Computed values

the reaction 7/2 [AlH(CH3)2]2(g) + 1/3 [CuCl]3(g) → CuAl2(s) + 4 Al(CH3)3(g) + Al(CH3)2Cl(g) + 7/2 H2(g)
functional: r²SCAN+rVV10//rev-vdW-DF2
remark: this method missed its lab check, putting depositions too far uphill
electronic energy of reaction: 0.53 eV
ΔG_rxn (200 °C, each gas at 1 bar): -2.85 eV
ΔG_rxn (300 °C, each gas at 1 bar): -3.50 eV
ΔG_rxn (400 °C, each gas at 1 bar): -4.15 eV

Al adatom on a freestanding 2H-WS₂ monolayer
functional: rev-vdW-DF2
q at EF = E_VBM + Eg/2: 1 e

SiCl4 adsorbed on bare wurtzite ZnO(10-10), coverage 0.75 per nm², intact
functional: ωB97M-V//r²SCAN+rVV10
remark: not checked against measurements; at best metastable, as a reacted form is lower in r2SCAN+rVV10
E_slab+ads − E_slab − E_ads,free: -0.70 eV

reaction Ru(dmbd)(CO)3* → Ru(CH3C(CH)C(CH2)CH3)(CO)3* + H* on Ru(0001) precovered with 7.5 NH per nm², 1.59 nm² cell, dmbd: 2,3-dimethylbutadiene
functional: optB88-vdW//rev-vdW-DF2
remark: the same calculation in rev-vdW-DF2 missed its lab check on clean surfaces' barriers
forward barrier Ea,fwd, referenced to the adsorbed reactant: 1.05 eV
transition-state energy referenced to the vapour-phase reactant: -1.70 eV

Mo(C₂H₄)Br₃ adsorbed on the Mo(110) surface
functional: rev-vdW-DF2
remark: some starts fell apart, so it may be short-lived
total net Bader charge summed over the adsorbate atoms: -1.86 e
adsorption-induced work function change at a coverage of one adsorbate per 1.12 nm²: -0.71 eV
harmonic ν_max of the adsorbate: 2968 1/cm

splitting of chemisorbed SiBrCl₂ into adsorbed SiCl₂ and a bromine adatom on Si-terminated Mo₃Si(110)
functional: rev-vdW-DF2
stretched Si-Br bond length in the TS geometry (bond breaking): 3.02 Å
abs(ν_imag) at the TS, rigid slab: 76 1/cm
q_ads(TS), net Bader charge: -0.59 e
ΔZPE‡ (forward): -0.02 eV

Gd-substituted wurtzite GaN (4.17% cation-site substitution), cell and ions relaxed to zero stress, single Ga₄₆Gd₂N₄₈ SQS cell
functional: PBEsol
remark: not checked against measurements
a-axis length: 3.209 Å
cell parameter c: 5.213 Å

silanol-terminated SiO₂ (α-cristobalite, (101) face) with 4.9 single ≡Si–OH sites per nm², O atom (in C2H7O3Si; bonded to H and Si; accepting an H bond from O, donating an H bond to O) of the adsorbed product of the step O-Si(nPr)(OMe)2* + H2O → O-Si(OH)(OMe)2* + C3H8 (earlier: Si(nPr)(OMe)3 binds at O-H and loses OMe as MeOH), coverage = 0.61/nm2
functional: r²SCAN+rVV10
remark: the product may have lower forms
O-H bond distance: 0.97 Å
O-Si bond distance: 1.64 Å
H···A hydrogen-bond length (accepted from O): 1.78 Å
donated H-bond length (H···O): 2.03 Å
height h above the top non-H atom of the adsorbate-free slab: 1.2 Å

CoSi₂ (cobalt disilicide) in Fm3̄m, cubic, tin impurity atoms dissolved, chemical potentials bounded by the elemental phases or spontaneous vacancy formation, competing compounds not considered
functional: r²SCAN
remark: not checked against measurements
equilibrium Ea for interstitial diffusion from the ground-state site, Co-rich: 4.89 eV
equilibrium Ea for interstitial diffusion from the ground-state site, Si-rich: 4.28 eV

gaseous HNCO, name: isocyanic acid
functional: PBE0-D3(BJ)//ωB97X-D3(BJ)
vertical ionization energy: 11.65 eV
adiabatic ionization energy: 11.49 eV

gas-phase reaction CH3CH(CH3)NCHCH3 → CH3CHNCHCH3 + CH3
functional: a collision-limit estimate on r²SCAN-D4//PBE0-D3(BJ) with Lindemann falloff
remark: not checked against measurements
lg(k_upper / s⁻¹) at 300 °C, 100 Pa of N₂: -5.7

Hf₀.₅Zr₀.₅O₂ in the polar orthorhombic Pca2_1 structure with Gd replacing 3.12% and Ga replacing 3.12% of the cations, charge-balanced by vacancies on 1.56% of the O sites, cell and ions relaxed to zero stress, single Hf₁₅Zr₁₅GdGaO₆₃ SQS cell
functional: r²SCAN+rVV10
cell volume normalized per cation site: 33.64 Å3
d_polar, anion average, referenced to fluorite sites: 0.262 Å

amorphous InGaZnO₄ quenched at 270 K/ps, O atom (bonded to 1 In and 2 Ga; 3.01 Å from the defect) at interstitial H (charge -1; as a hydroxyl; nearest metals Ga at 2.2 Å, Ga at 2.3 Å, Ga at 2.6 Å, Zn at 2.7 Å and Ga at 2.8 Å)
functional: LAK on r²SCAN geometries
remark: such values missed their lab check; a learned potential made the glass; metals trap two of the electrons, and in HSE06 such forms are almost never as stable as charge +1; includes a lasting rearrangement of the glass
electric quadrupole coupling constant C_Q of the O-17 nucleus: 5.28 MHz

gas-phase reaction GaMe2(NEt2) → GaMe2 + NEt2
functional: r²SCAN-D4//PBE0-D3(BJ)
remark: not checked against measurements
bond dissociation enthalpy at 298 K: 304.9 kJ mol⁻¹

free-standing (011) slab of monoclinic (P21/c) Hf₀.₅Zr₀.₅O₂ with 8 cation layers, Hf planes alternating with Zr planes, H₂O coverage: 4 per 38 Å² cell on each face
functional: r²SCAN+rVV10
remark: not checked against measurements
diagonal component of the surface stress tensor along the 5.11 Å cell edge (tension positive): 0.01 N/m
surface stress σs perpendicular to the 5.11 Å cell vector (negative if compressive): 0.24 N/m
absolute off-diagonal component of the surface stress tensor, with one axis along the 5.11 Å cell edge: 0.31 N/m

the gas-phase reaction [InH2(OH)]2 → 2 InH2(OH)
functional: a collision-limit estimate on ωB97M-V//PBE0-D3(BJ)
remark: not checked against measurements
log10 of an upper bound on the high-pressure rate constant in s⁻¹ at 200 °C: -3.5
log10 of an upper bound on the high-pressure rate constant in s⁻¹ at 300 °C: 0.3
log10 of an upper bound on the high-pressure rate constant in s⁻¹ at 400 °C: 3.0

Ti(NH₃)Br₃* dissociation into TiBr₃* and NH₃* on the N/Ti-terminated TiN(100) surface
functional: r²SCAN+rVV10//rev-vdW-DF2
remark: this method puts whole depositions too far uphill
surface reaction energy ΔE, each adsorbate in its own cell: 0.31 eV

gaseous F2⁻, doublet, much stretched, anion of: fluorine
functional: ωB97X-D3(BJ)
F–F distance: 1.957 Å

amorphous phase of In-Ga-Zn-O with 2:1:1 cation stoichiometry, In atom (bonded to 5 O; 3.63 Å from the defect) at interstitial H (charge -1; as a hydroxyl; nearest metals Zn at 2.5 Å, Zn at 2.6 Å, Ga at 2.7 Å, In at 2.8 Å and Ga at 3.0 Å)
functional: LAK on r²SCAN geometries
remark: such values missed their lab check, which had only other elements; a learned potential made the glass; the structure isn't a minimum in HSE06; metals trap two of the electrons, and in HSE06 such forms are almost never as stable as charge +1; includes a lasting rearrangement of the glass; the sign means little, as η is near 1
C_Q(¹¹⁵In): 167 MHz

amorphous Si3N4 with 4.3 NH2 and 4.3 NH per nm², carrying the product of Mo(CO)6 → Mo(CO)5* + CO, reaction Mo(CO)5* + H2 → Mo(CO)4(H2)* + CO, A = 1.16 nm², P = 10 Pa
functional: transition-state theory on HSE06-D3(BJ)//r²SCAN+rVV10
remark: not checked against measurements; its edge-sharing tetrahedra may be unusually reactive; one patch of a glass that a learned potential made; the ligand could probably leave far faster unaided; the slab has a lower form
log10 of the rate constant from the adsorbed state in s⁻¹ at 250 °C: 0.7

chlorine at the Σ7 (111) twist boundary in face-centered cubic copper, most stable site, solute coverage of 1 atom per 1.16 nm²
functional: r²SCAN
shortest Cl-Cu distance from the solute: 2.35 Å
Bader charge of solute Cl: -0.60 e
atomic volume of the Cl solute (Voronoi): 13.1 Å3

4H-carborundum in P6₃mc, hexagonal, carbon-site vanadium, polytype 4H, site C(k), defect charge +3, V relaxed off-site (akin to interstitial + adjacent vacancy), defect density 1e20 cm^-3, scattering by free carriers excluded, direction-averaged
functional: PBEsol (partly with r²SCAN force constants) + T-matrix and Boltzmann transport
remark: the same calculation in r2SCAN missed its lab check on dopants that give free carriers; from a small supercell, whose images affect the defect strongly
lattice thermal conductivity at 300 K with defect scattering from the mass difference only: 245 W/m·K

Rh (elemental rhodium) in Fm3̄m, cubic, vacancy-assisted diffusion of substitutional germanium on rhodium sites, path: the lowest for long-range travel
functional: RPBE
remark: the same calculation in PBEsol missed its lab check
migration volume (positive if pressure raises the barrier): 2.7 Å3
minimum ∂Em/∂ε_biax over orientations, (111) plane, tensile strain positive: -80 meV/%
biaxial strain sensitivity of the activation energy for migration, (111) plane, tension positive, signed maximum over orientations: -21 meV/%
(∂Em/∂ε)_min over orientations, uniaxial stress along [100], tension positive: -89 meV/%
(∂Em/∂ε)_max over orientations, uniaxial stress along [100], tension positive: 20 meV/%

Si-for-Ni substitution at the CSL interface of NiAl(110) and WC-type TaN(0001) (Ta-terminated), Γ = 1/1.51 atoms/nm², 13:20 interface supercell, twisted by 16.1°, TaN lattice strained 1.5% and -0.6%
functional: RPBE
remark: the same calculation in r2SCAN missed its lab check; an idealized interface, with no sites tried inside the TaN; the conductor would break within itself first
solute-induced change in the work of separation per solute atom in the Rice-Wang model, solute on the TaN side after fracture (negative = embrittling): -0.25 eV